Within DFT-LDA, HgBiS2 (space group P3m1) is found to have a calculated band gap of 0.00 eV.